Relaxed structures from a DFT study of one Cd atom on free-standing monolayer 1H-WS2 with O in place of one S of the upper face

They can include metastable forms and reference structures, such as a clean host or a free molecule. Learned potentials proposed many of the starting structures, and made any amorphous part.

A slab (CdOS53W27), relaxed in r2SCAN+rVV10:
82
Lattice="14.2655 8.2362 0 -14.2655 8.2362 0 0 0 17" pbc="T T F"
Cd -1.841 1.063 5.41
S -14.241 8.222 8.269
S -4.74 2.736 8.45
S -1.574 2.731 8.415
S 1.619 2.727 8.415
S -9.486 5.476 8.443
S 0.022 5.482 8.444
S -11.073 8.236 8.415
S 11.113 8.233 8.415
S -4.737 13.711 8.444
S -1.553 13.706 8.415
S 1.596 13.707 8.415
S -6.319 5.48 8.462
S -3.151 5.475 8.457
S 3.194 5.475 8.458
S 6.362 5.48 8.463
S -7.905 8.227 8.457
S -4.734 8.223 8.467
S -1.565 8.222 8.463
S 1.608 8.223 8.463
S 4.777 8.223 8.467
S 7.948 8.226 8.457
S -9.483 10.972 8.452
S -6.317 10.967 8.463
S -3.145 10.968 8.458
S 0.021 10.962 8.452
S 3.188 10.968 8.457
S 6.36 10.968 8.462
W -1.503 0.867 9.922
W -12.722 9.103 9.928
W 0.021 14.701 9.928
W -6.319 3.648 10.023
W -3.142 3.631 10.008
W 0.023 3.628 9.983
W 3.185 3.632 10.009
W -11.091 6.403 9.981
W -7.912 6.396 10.018
W -4.732 6.389 10.027
W -1.562 6.384 10.018
W 1.605 6.385 10.019
W 4.775 6.389 10.027
W 7.955 6.396 10.018
W -9.506 9.14 10.008
W -6.323 9.139 10.027
W -3.146 9.141 10.027
W 0.022 9.138 10.024
W 3.189 9.142 10.027
W 6.366 9.139 10.027
W 9.549 9.14 10.008
W -7.904 11.884 10.024
W -4.727 11.889 10.019
W -1.553 11.897 10.009
W 1.596 11.898 10.008
W 4.77 11.89 10.018
W -3.131 14.638 9.983
O -14.247 8.225 11.008
S -1.531 2.663 11.537
S 1.574 2.665 11.539
S -11.15 8.229 11.538
S 11.194 8.23 11.538
S -1.521 13.776 11.539
S 1.564 13.777 11.538
S -4.721 2.725 11.577
S 0.022 5.446 11.569
S -9.517 5.494 11.568
S -6.326 5.479 11.586
S -3.141 5.457 11.581
S 3.184 5.458 11.582
S 6.369 5.479 11.586
S -7.926 8.226 11.581
S -4.734 8.223 11.59
S -1.561 8.216 11.586
S 1.605 8.217 11.586
S 4.777 8.224 11.59
S 7.969 8.227 11.581
S -9.501 10.961 11.578
S -6.315 10.973 11.586
S -3.136 10.985 11.582
S 0.022 10.983 11.578
S 3.178 10.986 11.581
S 6.357 10.974 11.586
S -4.706 13.73 11.569

A slab (CdOS53W27), relaxed in r2SCAN+rVV10:
82
Lattice="14.2655 8.2362 0 -14.2655 8.2362 0 0 0 17" pbc="T T F"
Cd 11.098 6.416 5.448
S 0.016 0.01 8.235
S -1.582 2.748 8.378
S 1.611 2.748 8.378
S -4.747 2.757 8.413
S 4.775 2.757 8.415
S -9.493 5.498 8.406
S -6.326 5.501 8.425
S -3.158 5.496 8.42
S 0.014 5.503 8.406
S 3.185 5.497 8.42
S 6.353 5.501 8.424
S 9.517 5.495 8.402
S -7.913 8.248 8.42
S -4.741 8.243 8.429
S -1.573 8.243 8.424
S 1.6 8.244 8.424
S 4.768 8.245 8.429
S 7.939 8.249 8.417
S -11.08 8.259 8.378
S 11.11 8.262 8.374
S -6.326 10.988 8.424
S -3.153 10.988 8.417
S 0.013 10.984 8.413
S 3.18 10.99 8.42
S 6.351 10.989 8.424
S -1.557 13.728 8.374
S 1.589 13.729 8.377
W -1.509 0.888 9.891
W 1.538 0.889 9.892
W 0.015 3.65 9.944
W -11.098 6.425 9.944
W 11.127 6.425 9.936
W 0.014 14.723 9.89
W -6.327 3.668 9.985
W -3.15 3.652 9.97
W 3.177 3.654 9.971
W 6.355 3.669 9.986
W -7.92 6.417 9.981
W -4.74 6.41 9.989
W -1.57 6.405 9.981
W 1.597 6.407 9.981
W 4.767 6.411 9.989
W 7.947 6.419 9.98
W -9.513 9.162 9.971
W -6.33 9.16 9.989
W -3.154 9.162 9.988
W 0.013 9.16 9.985
W 3.18 9.163 9.989
W 6.357 9.161 9.989
W 9.541 9.161 9.97
W -4.734 11.91 9.98
W -1.563 11.919 9.969
W 1.587 11.92 9.97
W 4.762 11.911 9.981
O 0.014 0.008 10.971
S -4.729 2.745 11.539
S -1.538 2.685 11.501
S 1.567 2.687 11.502
S 4.757 2.747 11.54
S -9.524 5.515 11.531
S -6.333 5.499 11.548
S -3.148 5.478 11.544
S 0.014 5.468 11.531
S 3.175 5.48 11.544
S 6.361 5.502 11.548
S 9.554 5.517 11.527
S -7.933 8.247 11.544
S -1.569 8.239 11.548
S 1.596 8.24 11.549
S 7.96 8.248 11.543
S 11.184 8.247 11.499
S -11.156 8.251 11.502
S -6.321 10.995 11.548
S -3.143 11.007 11.543
S 0.012 11.006 11.539
S 3.17 11.008 11.543
S 6.349 10.995 11.548
S -1.532 13.799 11.498
S 1.556 13.799 11.501
S -4.741 8.244 11.552
S 4.768 8.245 11.552

A slab (CdOS53W27), relaxed in r2SCAN+rVV10:
82
Lattice="14.2655 8.2362 0 -14.2655 8.2362 0 0 0 17" pbc="T T F"
Cd 0.016 3.63 5.446
S -0.001 16.448 8.238
S -1.601 2.715 8.378
S 1.599 2.715 8.378
S -6.342 5.47 8.427
S -3.175 5.466 8.42
S -0.001 5.476 8.404
S 3.173 5.466 8.42
S 6.34 5.47 8.427
S -11.096 8.226 8.38
S -7.929 8.217 8.422
S -4.758 8.214 8.431
S -1.589 8.213 8.426
S 1.586 8.213 8.426
S 4.755 8.214 8.431
S 7.926 8.217 8.422
S 11.094 8.226 8.38
S -9.506 10.962 8.416
S -6.34 10.958 8.427
S -3.168 10.959 8.422
S -0.001 10.952 8.416
S 3.165 10.959 8.422
S 6.338 10.958 8.427
S 9.503 10.962 8.416
S -4.76 13.702 8.408
S -1.575 13.697 8.38
S 1.573 13.697 8.38
S 4.757 13.702 8.408
W -0.001 3.618 9.939
W -12.744 9.092 9.894
W 12.742 9.092 9.893
W -3.154 14.629 9.946
W 3.151 14.629 9.946
W -0.001 14.69 9.894
W -3.165 3.623 9.973
W 3.162 3.623 9.973
W -7.935 6.386 9.983
W -4.756 6.38 9.991
W -1.586 6.374 9.982
W 1.583 6.374 9.982
W 4.753 6.38 9.991
W 7.933 6.386 9.983
W -9.53 9.131 9.973
W -6.346 9.129 9.991
W -3.17 9.132 9.991
W -0.001 9.128 9.987
W 3.167 9.132 9.991
W 6.344 9.129 9.991
W 9.527 9.131 9.973
W -7.927 11.874 9.988
W -4.75 11.88 9.983
W -1.576 11.887 9.973
W 1.574 11.887 9.973
W 4.747 11.88 9.983
W 7.924 11.874 9.988
O -0.001 16.449 10.975
S -1.551 2.657 11.501
S 1.549 2.657 11.502
S -3.163 5.449 11.545
S -0.001 5.434 11.53
S 3.161 5.449 11.545
S -11.172 8.219 11.504
S -7.949 8.217 11.546
S -1.585 8.206 11.55
S 1.582 8.206 11.55
S 7.946 8.217 11.546
S 11.17 8.219 11.504
S -9.525 10.952 11.542
S -3.159 10.976 11.546
S -0.001 10.972 11.542
S 3.156 10.976 11.546
S 9.522 10.952 11.542
S -4.729 13.72 11.533
S 4.726 13.72 11.533
S -1.544 13.765 11.504
S 1.542 13.765 11.504
S -6.348 5.47 11.55
S 6.346 5.47 11.55
S -4.757 8.214 11.554
S 4.754 8.214 11.554
S -6.338 10.964 11.551
S 6.335 10.964 11.55

A slab (CdOS53W27), relaxed in r2SCAN+rVV10:
82
Lattice="14.2655 8.2362 0 -14.2655 8.2362 0 0 0 17" pbc="T T F"
Cd -0.004 12.813 5.428
S -0.001 16.47 8.254
S -1.598 2.735 8.4
S 1.596 2.735 8.4
S -9.507 5.488 8.428
S -6.341 5.489 8.446
S -3.173 5.484 8.441
S -0.001 5.49 8.428
S 3.171 5.484 8.441
S 6.338 5.489 8.446
S 9.504 5.488 8.428
S -11.094 8.245 8.4
S -7.927 8.237 8.442
S -1.587 8.23 8.446
S 1.584 8.23 8.446
S 7.925 8.236 8.442
S 11.092 8.245 8.4
S -9.506 10.981 8.436
S -6.34 10.978 8.446
S -3.169 10.978 8.436
S -0.001 10.967 8.433
S 3.166 10.978 8.436
S 6.338 10.978 8.446
S 9.503 10.981 8.436
S -1.581 13.72 8.399
S 1.579 13.72 8.399
S -4.756 8.233 8.45
S 4.754 8.233 8.45
W -12.743 9.111 9.912
W 12.741 9.111 9.912
W -0.001 14.709 9.907
W -3.164 3.641 9.992
W -0.001 3.637 9.966
W 3.162 3.641 9.992
W -11.111 6.414 9.97
W -7.933 6.406 10.003
W -4.754 6.399 10.011
W -1.585 6.393 10.002
W 1.582 6.393 10.002
W 4.752 6.399 10.011
W 7.931 6.406 10.003
W 11.109 6.414 9.97
W -6.345 9.149 10.01
W -0.001 9.146 10.01
W 6.342 9.149 10.01
W -9.528 9.15 9.993
W -3.168 9.151 10.009
W 3.165 9.151 10.009
W 9.525 9.15 9.993
W -7.927 11.894 10.007
W -4.75 11.9 10.001
W -1.576 11.908 9.986
W 1.573 11.908 9.986
W 4.747 11.9 10.001
W 7.924 11.894 10.007
O -0.001 16.466 10.991
S -1.554 2.674 11.523
S 1.551 2.673 11.523
S -11.171 8.239 11.525
S 11.168 8.239 11.525
S -1.543 13.784 11.521
S 1.54 13.784 11.521
S -6.347 5.489 11.57
S -3.163 5.467 11.566
S -0.001 5.455 11.553
S 3.16 5.467 11.566
S 6.344 5.489 11.57
S -7.946 8.236 11.566
S -4.755 8.234 11.572
S -1.585 8.226 11.57
S 1.582 8.226 11.57
S 4.752 8.234 11.572
S 7.944 8.236 11.566
S -9.524 10.971 11.562
S -6.336 10.984 11.569
S -3.156 10.997 11.562
S -0.001 10.995 11.559
S 3.153 10.997 11.562
S 6.334 10.984 11.569
S 9.521 10.971 11.562
S -4.731 13.739 11.554
S 4.728 13.739 11.554

A slab (CdOS53W27), relaxed in r2SCAN+rVV10:
82
Lattice="14.2655 8.2362 0 -14.2655 8.2362 0 0 0 17" pbc="T T F"
S 14.259 8.232 5.792
S -1.603 2.737 5.932
S 1.59 2.737 5.932
S -11.1 8.244 5.932
S 11.087 8.244 5.932
S -1.582 13.715 5.932
S 1.569 13.715 5.932
S 4.755 2.745 5.969
S -6.347 5.489 5.98
S -3.179 5.484 5.975
S -0.007 5.489 5.963
S 3.166 5.484 5.975
S 6.334 5.489 5.981
S 9.502 5.486 5.963
S -7.933 8.236 5.975
S -4.762 8.232 5.985
S -1.593 8.231 5.98
S 1.58 8.231 5.98
S 4.749 8.232 5.985
S 7.92 8.236 5.975
S -6.345 10.977 5.981
S -3.173 10.977 5.975
S -0.007 10.97 5.969
S 3.16 10.977 5.975
S 6.331 10.977 5.981
S 9.497 10.982 5.969
S 4.751 13.722 5.963
W 1.519 0.877 7.443
W 12.733 9.113 7.443
W -0.007 14.707 7.443
W -3.171 3.64 7.524
W -0.007 3.635 7.502
W 3.157 3.64 7.524
W 6.334 3.657 7.541
W -7.941 6.406 7.537
W -4.761 6.399 7.545
W -1.59 6.393 7.537
W 1.577 6.393 7.537
W 4.747 6.399 7.545
W 7.927 6.406 7.537
W 11.107 6.413 7.503
W -6.351 9.148 7.545
W -0.007 9.147 7.541
W 6.337 9.148 7.545
W -9.534 9.15 7.524
W -3.174 9.15 7.545
W 3.161 9.15 7.545
W 9.521 9.15 7.524
W -4.754 11.899 7.537
W -1.58 11.906 7.524
W 1.567 11.906 7.525
W 4.741 11.899 7.537
W 7.918 11.893 7.541
W 3.145 14.649 7.502
O 14.259 8.232 8.529
S -1.559 2.672 9.06
S 1.546 2.672 9.06
S 4.737 2.735 9.096
S -6.354 5.489 9.104
S -3.169 5.466 9.099
S -0.007 5.455 9.088
S 3.156 5.466 9.099
S 6.34 5.489 9.104
S 9.531 5.503 9.088
S -11.179 8.239 9.06
S -7.954 8.236 9.099
S -4.762 8.232 9.108
S -1.589 8.226 9.104
S 1.576 8.226 9.104
S 4.749 8.232 9.108
S 7.941 8.236 9.099
S 11.166 8.239 9.06
S -6.342 10.983 9.104
S -3.162 10.995 9.099
S -0.007 10.992 9.096
S 3.149 10.995 9.099
S 6.329 10.983 9.104
S 9.516 10.971 9.096
S 4.721 13.739 9.088
S -1.547 13.787 9.06
S 1.534 13.787 9.06
Cd 14.238 8.225 11.209
